Calculated properties

rev-vdW-DF2 predicts that *MoO2I2 → *MoOI2 + *O on NH*-precovered Mo(110), 10.7 NH* nm⁻² (A = 1.12 nm²) (remark: this method missed its lab check on clean surfaces' barriers; the saddle has no imaginary mode on a rigid slab; the layer rearranges into a higher form than its reference, and a lower one may exist) has an energy of the activated complex relative to the reactant in the gas phase of -2.66 eV and a ΔE_a,app (covered − clean), with gas-phase reference states of 3.19 eV.
harmonic transition-state theory on optB88-vdW//rev-vdW-DF2 predicts that the dissociation of adsorbed CH2C into adsorbed CH2 and adsorbed carbon on the Si-terminated HfSi(210) surface (axis setting b < c < a) (remark: the same calculation in rev-vdW-DF2 missed its lab check on barriers; the surface itself rearranges) has a 300 °C reverse rate constant per site at unit coverages, log10(k/s⁻¹) of -0.5.
GGA-PBEsol predicts that Hf0.5Zr0.5O2 in the tetragonal P42/nmc structure with La replacing 6.25% of the cations and Cl replacing 3.12% of the anions (unstressed, disorder represented by a single Hf15Zr15La2O62Cl2 quasirandom cell) (remark: the same calculation in r2SCAN+rVV10 missed its lab check; the tetragonal cell is distorted, and is tetragonal only on average) has an energy referenced to the polar Pca21 structure of 22.1 meV per formula unit.
r²SCAN+rVV10 gives the removal of one surface atom as SCl(g) on monolayer MoS2, after adsorbing 8.6 Cl per nm² (1.40 nm² cell) (remark: not checked against measurements; a rebuilt layer, which a real surface needn't reach; an upper bound; its electronic state is in doubt) a lowest-energy removal cost among the sites examined, any ligands taken off the surface of 3.37 eV.
r²SCAN + T-matrix and Boltzmann transport predicts that a N-on-O substitution (N_O) in ZnO (neutral charge state, 1 unpaired electron, defect concentration 1 × 10²⁰ cm⁻³) (remark: this method missed its lab check; leaves out scattering by the defect's spin or reorientation; the change in the bonds probably reaches beyond the atoms calculated; the longest shear waves are probably too slow) has a mean phonon-defect scattering rate τ⁻¹ at 0.5 THz from the mass perturbation V_M alone of 1.1e-05 ns⁻¹ and a mean phonon-defect scattering rate τ⁻¹ at 1 THz from the mass perturbation V_M alone of 0.00016 ns⁻¹.
PBEsol on HSE06 geometries predicts that a Nb-on-Hf substitution (Nb_Hf) in monoclinic HfO2 (space group P21/c, #14) (charge 0, spin 1/2, about C1 symmetry, nucleus: Nb with 7 O at 2.00 to 2.26 Å, part of the defect and with the most spin) (remark: not checked against measurements) has a ⁹³Nb NQCC of 110 MHz.
DFT-LDA gives zinc-blende-type GaN alloyed with Ca and Sn at cation fractions of 12.5% and 12.5%, respectively (unstressed, disorder represented by a single Ga36Ca6Sn6N48 quasirandom cell) (remark: not checked against measurements) a total energy difference with respect to the wurtzite phase of 12.9 meV per formula unit.
CCSD(T)//ωB97X-D3(BJ) gives electron attachment to an isolated WF4(NH2) molecule with dissociation into neutral WF4 and the NH2⁻ anion (remark: not checked against measurements) a thermodynamic threshold (T = 0 K) of 2.82 eV.
HSE06 on r²SCAN geometries predicts that an In atom (bonded to 6 O; 2.44 Å from the defect) at interstitial H (charge +1; as a hydroxyl; nearest metals Zn at 2.3 Å, In at 2.4 Å, In at 2.4 Å, In at 2.6 Å and In at 3.7 Å) in amorphous indium zinc oxide with an atomic In:Zn ratio of 5:1 (remark: such values missed their lab check, which had only other elements; a learned potential made the glass) has a nuclear quadrupole interaction constant C_Q(¹¹⁵In) of 230 MHz.
r²SCAN ΔSCF on r²SCAN+rVV10 geometries gives a surface Cu atom (bonded to 9 Cu, and to C of the adsorbate; level with the adsorbate-free surface's top heavy atom; one of 3 alike) beside intact adsorbed C2H5 on bare Cu(111) (coverage 1.14 per nm²) a Cu 2p3/2 binding energy (referenced to the Fermi level, calibrated to one measured line) of 932.62 eV, a Cu 2p3/2 CLS relative to the substrate component of -0.18 eV, a Cu 2p3/2 BE shift from the substrate line (initial-state part only) of -0.19 eV and a Cu 2p3/2 final-state shift vs. the substrate line of 0.01 eV.
HSE gives a V_N–F complex near the Si(001)/Si2N2O interface (0.2 Å on the silicon side of interface no. 1) (remark: one site in one model; shallow levels aren't counted) a preferred charge state for a Fermi level at the Si valence-band edge of 2 e and a stable charge state at the Si CBM of 0.00 e.
ωB97M-V//ωB97X-D3(BJ) predicts that the gas-phase dissociative ionization e⁻ + Nb(O)H(OiPr)2 → NbO(OiPr)2⁺ + H + 2 e⁻ (remark: not checked against measurements) has a thermodynamic threshold (T = 0 K) of 10.06 eV.
CCSD(T)//ωB97X-D3(BJ) predicts that the reaction HfCl3(NCO)(g) + e⁻ → HfCl3(g) + NCO⁺(g) + 2e⁻ (remark: not checked against measurements) has a thermodynamic threshold (T = 0 K) of 17.12 eV.
r²SCAN+rVV10 predicts that the band of the O-H stretch of weakly hydrogen-bonded OH bonded to Si (the higher in wavenumber of 2 such; 2 modes per cell) at the reacting site after the step O-H* + HfCp2Me2 → O-Hf(C5H5)2Me* + CH4 on α-cristobalite SiO2(101) with 4.9 single silanols per nm² (1.6 nm² cell) (remark: the product may have lower forms) has a bond length averaged over the stretching bonds of 0.967 Å, an axial component of the bond's Cartesian interatomic force constant of 47.6 eV/Å² and a d_HB(H···O) of 2.42 Å.
r²SCAN gives Zn on Ga's site with added H near the interface of Al2O3 on GaN(0001) (3.4 Å into the GaN from interface 1, the Ga face, (0001), of GaN against Al2O3) (remark: one site in one model; not checked against measurements) a ΔE_rxn for passivation at E_F = (E_C + E_V)/2 of GaN (molecular H2 reservoir, negative = exothermic) of -0.21 eV.
LAK on r²SCAN geometries predicts that an O atom (bonded to 4 Zn; 2.67 Å from the defect) at interstitial H (charge -1; as a hydroxyl; nearest metals Zn at 2.4 Å, Zn at 2.4 Å, Zn at 2.4 Å, Zn at 2.6 Å and Zn at 2.7 Å) in amorphous indium zinc oxide with an atomic In:Zn ratio of 1:5 (remark: such values missed their lab check; a learned potential made the glass; metals trap two of the electrons, and in HSE06 such forms are almost never as stable as charge +1; includes a lasting rearrangement of the glass) has a nuclear quadrupole coupling constant C_Q of ¹⁷O of 0.74 MHz.
HSE06-D3(BJ)//r²SCAN+rVV10 predicts that the etch step CF3I(g) → CF3 (near the surface, with no covalent bond to it) + I (on 2 Ni) (CF3I breaking its C-I bond) on clean NiO(100) slab (cell area 1.38 nm²) (remark: not checked against measurements; no Hubbard U; other bonds change too) has a reaction energy of the same dissociation from separated reactants to the lowest-energy product found (bonding may differ from the equation) of -1.80 eV.
r²SCAN+rVV10 with HSE06 band edges predicts that interstitial Si in Mg3CdTe4 (space group P-43m) (an ordered alloy) (remark: a lower state may be missing) has a ZPL position for hole capture by a center of charge 0 of 1.49 eV, a Franck–Condon shift for hole capture at charge 0 of 0.44 eV, a mean phonon energy ħω for hole capture at q = 0 of 23 meV, a classical activation energy for non-radiative capture of a hole by the defect with charge 0 of 0.63 eV and a FWHM at 300 K of the luminescence from hole capture by a centre of charge 0 of 0.37 eV.
r²SCAN on HSE06 geometries gives a C-on-O substitution (C_O) in cubic In2O3 (charge +3, spin 1/2, about C1 symmetry, nucleus: In with 5 O at 2.11 to 2.18 Å, 3.32 Å from the atom with the most spin) (remark: this charge is never the stable one) an indium-115 quadrupole coupling constant eQV_zz/h of 129 MHz and a spin density integrated over the atom's Voronoi cell of 0.141 electrons.
r²SCAN+rVV10 gives a 5-layer stack of H-MoTe2 in AbA BcB AbA BcB CaC stacking (site order: bottom to top, uppercase = anion) (remark: not checked against measurements) an average electrostatic potential at the atoms of layer 5 relative to those of layer 4 (layers numbered from the bottom) of -57.7 mV and a sheet density of electrons donated by layer 4 to layer 5 above of 1.64 ×10¹² cm⁻².
r²SCAN with half a core hole gives an O atom (neighbours Ga at 1.90 Å (which has 5 O), Zn at 2.05 Å (4 O), Zn at 2.06 Å (4 O), In at 2.16 Å (7 O)) in amorphous In-Ga-Zn oxide (In:Ga:Zn = 4:1:1) (defect-free, quenched sample 6, 1 eV broadening, energy scale calibrated to ZnO's measured peak) (remark: not checked against measurements; a learned potential made the glass) an O K-edge XANES peak height (absolute cross section, peak 1 of 5) of 1.00 Mb, an O K-edge XAS peak cross-section (peak 2 of 5) of 0.95 Mb, an absolute height of the 3rd of 5 oxygen K-edge absorption peaks of 0.91 Mb, a σ_abs at the 4th of 5 O K-edge maxima of 0.76 Mb and a σ_abs at the 5th of 5 O K-edge maxima of 0.51 Mb.
PBE0-D3(BJ) on r²SCAN+rVV10 geometries gives the reaction Si-O + H2S → Si-SH + H-O of one molecule with one Si-O bond in a-SiO2 (1 OH per 6 Si, Si36O75H6 supercell) (site-averaged over 3 representative bonds) (remark: the same calculation in r2SCAN+rVV10 missed its lab check on reaction energies; the glass is a bond-switching model; at some sites the attacked bond doesn't fully break) an E(product) − E(empty glass) − E(free molecule) of 1.45 eV.
ωB97M-V//ωB97X-D3(BJ) gives the gas-phase dissociation La(NH2)(NEtMe)2 → La(NH2)(NEtMe) + NEtMe (remark: not checked against measurements) a bond dissociation energy at 0 K of 3.50 eV.
PBEsol ΔSCF on r²SCAN+rVV10 geometries predicts that a C atom (bonded to H, 2 C and Hf; one of 8 alike) of intact adsorbed Hf(MeCp)2Me(OMe) on amorphous Al2O3 with 7.2 OH groups/nm² (surface coverage 0.45 nm⁻²) (remark: its lab check passed, but had no case like this; one small patch, and a learned potential made the glass; the surface is metastable, as it has a lower form; a bond of the surface opens) has a BE(C 1s) relative to E_vac of the surface prior to adsorption (single-line experimental calibration) of 289.45 eV.